1. Al7As2PSb4 in R3m, #160: GW (G0W0 from PBEsol) theoretical min. direct gap 1.122 eV
2. HfO10Ta2W in P4, #75, at 10 GPa: AM05 theoretical min. direct gap 1.952 eV